Computed values

r²SCAN run on Hf in P63/mmc, Y migration by the vacancy mechanism, on Hf's site, paired with a vacancy of Hf finished: magnetic moment of Y (in the lowest state) = 0 μB, relaxation volume (in the lowest state) = -1.3 Å³, shortest Y-Hf distance (in the lowest state) = 3.11 Å